First-principles data

crystal & theory & remark & Em(Mo_Ir–V_Ir) along [1-10] [eV] & Em(Mo_Ir–V_Ir) along [11-2] [eV] \\
\hline
Mo diffusion in fcc Ir along the Σ3 (111) symmetric tilt grain boundary with tilt axis [1-10] & GGA-PBEsol & the same calculation in r2SCAN missed its lab check & 2.77 & 2.77 \\